Q: What does DFT-r2SCAN give for the (010) surface of RuCo2Ni2Al5 (Amm2) (8.0 Å film) (remark: doubtful: it includes the strain energy of another functional's geometry)?
A: The surface energy σ is 2.22 J m-2.

Q: What does DFT-HSE06 give for the (0001) surface plane of TaAlSi (P3212, No. 153) (6.7 Å film) (remark: doubtful: it includes the strain energy of another functional's geometry)?
A: The surface energy σ is 2.26 J m-2.

Q: What does DFT-r2SCAN give for the (010) surface of HgIn2PbCl4 (C2/m) (6.5 Å film)?
A: The surface energy σ is 0.22 J m-2.

Task: estimate the r2SCAN+rVV10 result for the (010) surface plane of Ti3Pt2NiSi3 (Imm2, No. 44) (12.2 Å film).
Answer: surface energy σ 2.47 J m-2

Q: What does DFT-HSE06 give for the (11-20) surface plane of ordered Mg0.25Hg0.25Zn0.5Te (P3m1, No. 156) (11.0 Å film)?
A: The surface energy σ is 0.19 J m-2.

Task: estimate the r2SCAN+SOC result for the (100) surface plane of Ag2ZnIn (I4/mmm, No. 139) (6.2 Å film) (remark: doubtful: it includes the strain energy of another functional's geometry).
Answer: surface energy σ 0.86 J m-2

Task: estimate the DFT-PBEsol result for the (10-10) surface plane of Y3Ag3Si2Ge (P-62m, No. 189) (18.1 Å film).
Answer: surface energy σ 1.66 J m-2

Task: estimate the PET-OMat-S (machine-learned potential) result for the (11-20) surface plane of Pt3Ni4 (R-3m, No. 166) (4.0 Å film).
Answer: surface energy σ 2.03 J m-2

Q: What does MACE-MPA-0 (machine-learned potential) give for the (100) surface of Ta8Pd (I4/mmm) (14.4 Å film)?
A: The surface energy σ is 2.78 J m-2.

Q: What does PET-OMAD-S (machine-learned potential) give for the (11-20) surface plane of Ti4GaGeN2 (P-6m2, No. 187) (6.0 Å film)?
A: The surface energy σ is 2.19 J m-2.

Task: estimate the DFT-PBEsol result for the (100) surface plane of Rh2AgGa2 (P4/mbm, No. 127) (3.5 Å film).
Answer: surface energy σ 1.73 J m-2

Q: What does DFT-r2SCAN give for the (100) surface of BaMgAg (P4/nmm) (4.7 Å film)?
A: The surface energy σ is 0.51 J m-2.

Q: What does LDA+U give for the (11-20) surface plane of LiNbO3-type MgTiO3 (7.6 Å film)?
A: The surface energy σ is 1.85 J m-2.

Q: What does DFT-r2SCAN give for the (100) surface of TiNiGe2 (P4/nmm) (11.0 Å film)?
A: The surface energy σ is 1.70 J m-2.

Q: What does MACE-MPA-0 (machine-learned potential) give for the (100) surface of CaMnFeSi2 (I-4m2) (5.8 Å film)?
A: The surface energy σ is 1.53 J m-2.

Task: estimate the DFT-PBEsol result for the (10-10) surface plane of NbCo (P63/mmc, No. 194) (12.9 Å film).
Answer: surface energy σ 2.93 J m-2

Task: estimate the MS-B86bl result for the (001) surface of Ag2ZnF5 (Cmcm) (10.6 Å film) (remark: doubtful: it includes the strain energy of another functional's geometry).
Answer: surface energy σ 0.04 J m-2

Task: estimate the DFT-PBEsol result for the (100) surface of LaPdSb2 (P4/nmm) (6.7 Å film).
Answer: surface energy σ 0.96 J m-2

Q: What does MACE-MPA-0 (machine-learned potential) give for the (100) surface plane of ordered Hg0.5Zn0.5Se0.5Te0.5 (Pmn21, No. 31) (8.5 Å film)?
A: The surface energy σ is 0.11 J m-2.

Task: estimate the PET-OMAD-S (machine-learned potential) result for the (110) surface plane of Zr2TiAu (P4/mmm, No. 123) (8.8 Å film).
Answer: surface energy σ 1.51 J m-2

Task: estimate the PET-OMAD-S (machine-learned potential) result for the (001) surface plane of WPt8 (I4/mmm, No. 139) (7.8 Å film).
Answer: surface energy σ 2.41 J m-2

Q: What does HSEsol give for the (010) surface of Au3GeSb (P-1) (12.4 Å film) (remark: doubtful: it includes the strain energy of another functional's geometry)?
A: The surface energy σ is 0.49 J m-2.

Task: estimate the DFT-HSE06 result for the (11-20) surface plane of Hf2Ni3CuAl2 (P3m1, No. 156) (4.1 Å film) (remark: doubtful: it includes the strain energy of another functional's geometry).
Answer: surface energy σ 2.10 J m-2

Q: What does DFT-PBEsol give for the (010) surface plane of CrFe2Rh3 (Cmmm, No. 65) (16.8 Å film) (remark: doubtful)?
A: The surface energy σ is 2.76 J m-2.